[ωB97M-V//PBE0-D3(BJ)] gas-phase reaction PH2(NCO) → PH + HNCO (remark: not checked against measurements): reaction enthalpy at 298 K = 216.4 kJ/mol, Gibbs energy of reaction at 298 K and 1 bar = 175 kJ/mol, Gibbs energy of reaction at 500 K and 1 bar = 146 kJ/mol, Gibbs energy of reaction at 700 K and 1 bar = 116 kJ/mol
[PBEsol] P replacing Al at the Σ3 (112) symmetric tilt boundary about [1-10] in Cu3Au-type Al3Sc, one impurity atom per 1.64 nm² (remark: not checked against measurements; the cut leaves faces that lie above the crystal's plain ones): Rice-Wang change in the work of separation per solute atom (negative if embrittling) (solute left where the cleavage finds it) = -0.42 eV